clean W(110), reaction Hf(NO3)4 → HfN4O12* (with its ring open) at a full inhibitor layer of acetic acid (bound by AcOH → C2H3O2* + ½ H2; 7.4 per nm²), less one molecule per cell,, 1.48 nm² of surface per supercell by rev-vdW-DF2//r2SCAN+rVV10 (remark: not checked against measurements; the inhibitors move aside, over an unknown barrier) → final-state energy with products adsorbed, relative to reactants at infinite separation -2.18 eV
the reaction cyclo[C(CF3)CHC(CF3)OSiO]* → SiOC(CF3)(CHC(CF3)(O))* on Rh(111) by r2SCAN+rVV10//rev-vdW-DF2 (remark: not checked against measurements; the slab's lower magnetic state isn't used) → reaction energy with each species adsorbed separately -0.05 eV
the reaction HF* → F* + H* on Mo(110) precovered with 11.6 C per nm², 1.12 nm² cell by r2SCAN+rVV10//rev-vdW-DF2 (remark: not checked against measurements; the surface itself rearranges; the layer rearranges into a lower form than its reference; an adsorbed state may be short-lived; the layer has a lower arrangement that the search missed; the search may have missed a lower arrangement of the layer; may include a further rebuilding of the surface) → reaction energy with each species adsorbed separately -1.90 eV
NiSi(010) surface step CH3NCH(ad) → CH2NCH(ad) + H(ad) (Ni/Si-terminated, cell edges b < a < c) by rev-vdW-DF2 (remark: not checked against measurements) → reaction energy with each species adsorbed separately 0.08 eV
reaction RuO(cod)* → Ru(cod)* + O* on Ru(0001), cod: 1,5-cyclooctadiene by RPBE//rev-vdW-DF2 (remark: this method puts whole depositions too far uphill) → reaction energy with each species adsorbed separately -0.09 eV
the reaction Al(N(CH3)2)2Cl* → Al(N(CH3)2)Cl* + N(CH3)2* on Al-terminated γ-TiAl(110) by r2SCAN+rVV10//rev-vdW-DF2 (remark: this method puts whole depositions too far uphill; the slab's lower magnetic state isn't used) → reaction energy with each species adsorbed separately 0.19 eV
reaction Ni(Me-amd)* → Ni(CH3NC(CH3)NCH2)* + H* on Ni-terminated δ-Ni2Si(100) (axes b < a < c), Me-amd: N,N'-dimethylacetamidinate by r2SCAN+rVV10//rev-vdW-DF2 (remark: this method puts whole depositions too far uphill) → reaction energy with each species adsorbed separately 0.26 eV
the reaction Si2H6* → SiH3SiH2* + H* on Si-terminated hexagonal MoSi2(10-11) by r2SCAN+rVV10//rev-vdW-DF2 (remark: not checked against measurements; a bond is so stretched that an adsorbate may be little more than its pieces) → reaction energy with each species adsorbed separately -1.44 eV
RuHCl3* + H* → RuCl3* + H2* on Al-terminated RuAl(100) by r2SCAN+rVV10//rev-vdW-DF2 (remark: this method puts whole depositions too far uphill; a bond is so stretched that an adsorbate may be little more than its pieces) → reaction energy with each species adsorbed separately 1.28 eV
otherwise H-terminated Si(001)-(2×1), reaction Cl* + H* → HCl(g) (recombinative desorption) at the two atoms of one dimer (Si-Cl and Ge-H), slab model with a 2.36 nm² lateral cell by ωB97M-V//r2SCAN+rVV10 (remark: not checked against measurements) → energy of reaction to the separated products 2.80 eV
the reaction Al(C2H5)(dmap)* → Al(dmap)* + C2H5* on Al/Ni-terminated NiAl(110), dmap: 1-dimethylamino-2-propoxide by rev-vdW-DF2 (remark: this method puts whole depositions too far uphill) → reaction energy with each species adsorbed separately 0.86 eV
splitting of CH2CCH* into CH2C* + CH* on the mixed aluminum/rhodium-terminated RhAl(110) surface by optB88-vdW//rev-vdW-DF2 (remark: not checked against measurements) → reaction energy with each species adsorbed separately 1.01 eV
elementary step Al(CH3CH(CH2)CH3)3Cl* → Al(CH3CH(CH2)CH3)3* + Cl* over the Al–Ir-terminated (110) surface of IrAl by optB88-vdW//rev-vdW-DF2 (remark: this method puts whole depositions too far uphill; a bond is so stretched that an adsorbate may be little more than its pieces) → reaction energy with each species adsorbed separately -0.13 eV
CCH2CH2CCCH2CHC* → CCH2CH2C* + CCH2CHC* on Ir(211) precovered with 3.7 O atoms/nm², slab area 1.09 × 10⁻¹⁴ cm² per cell by rev-vdW-DF2 (remark: not checked against measurements; the layer rearranges into a higher form than its reference, and a lower one may exist) → reaction energy with each species adsorbed separately -0.53 eV
surface reaction CHOH_ads → HCO_ads + H_ads on Al3Sc(111), Al/Sc termination by rev-vdW-DF2 (remark: not checked against measurements) → reaction energy with each species adsorbed separately -0.63 eV
TiBr3(ads) → TiBr2(ads) + Br(ads) on Al-terminated Al3Ti(110) by r2SCAN+rVV10//rev-vdW-DF2 (remark: this method puts whole depositions too far uphill; may include the slab's own magnetism; the program warned about an electronic state) → reaction energy with each species adsorbed separately 0.20 eV
uncovered monoclinic ZrO2(-111), reaction Hf(NEtMe)4 → Hf(NEtMe)3* + NEtMe* (dissociative adsorption), slab model with a 1.33 nm² lateral cell by rev-vdW-DF2//r2SCAN+rVV10 (remark: not checked against measurements) → overall reaction energy, from the separated reactants to the product -2.32 eV, reaction energy at the most stable site found, from separated reactants to product -3.21 eV
reaction SiF* + H* → HF* + Si* on Si-terminated C49-TiSi2(021) (axes a < c < b) by rev-vdW-DF2 (remark: not checked against measurements) → reaction energy with each species adsorbed separately 1.73 eV
amorphous SiO2 with 4.1 OH/nm², reaction [C2F3O2]* + Hf(NMe2)4 → NMe2* + [C2F3O2]Hf(NMe2)3 (Hf(NMe2)4 = tetrakis(dimethylamido)hafnium) at a full inhibitor layer of CF3COOH (bound by CF3COOH + OH* → C2O2F3* + H2O; 3.4 per nm²), 1.45 nm² of surface per supercell by ωB97M-V//r2SCAN+rVV10 (remark: not checked against measurements; one patch of a glass that a learned potential made; the by-product is still bonded; the slab has a lower form) → energy of reaction for forming the intermediate from isolated reactants (by-product not yet released) -1.38 eV
reaction Rh(acac)(CO)* → Rh(CO)* + acac* on Si-terminated MnP-type RhSi(011) (axes b < a < c), acac: acetylacetonate by optB88-vdW//rev-vdW-DF2 (remark: this method puts whole depositions too far uphill) → reaction energy with each species adsorbed separately 0.03 eV
Si(111), with one H on each top Si atom, etch step (*Si)SiF3 → *SiF + SiF2(g) (SiF2 leaving), 1.15 nm² cell by ωB97M-V//r2SCAN+rVV10 with a CCSD(T) cluster correction (remark: r2SCAN+rVV10 missed its lab check on desorption) → E_rxn to the isolated products 2.22 eV, energy to desorb the gaseous product 0.24 eV
clean silicon (001) surface with a 2×1 reconstruction, reaction PH3(g) → PH2* + H* (dissociative adsorption; PH2 goes to the Si atom and H to the C atom) at the two atoms of one dimer (bare Si and bare C), slab model with a 2.36 nm² lateral cell by HSE06-D3(BJ)//r2SCAN+rVV10 (remark: not checked against measurements) → overall reaction energy, from the separated reactants to the product -2.63 eV
CoCl2(ads) → CoCl(ads) + Cl(ads) on Si-terminated CoSi2(111) by rev-vdW-DF2 (remark: this method puts whole depositions too far uphill) → reaction energy with each species adsorbed separately -0.06 eV
CH(ads) → C(ads) + H(ads) on HfN(100) with Hf/N termination by r2SCAN+rVV10//rev-vdW-DF2 (remark: not checked against measurements; the program warned about an electronic state) → reaction energy with each species adsorbed separately -0.04 eV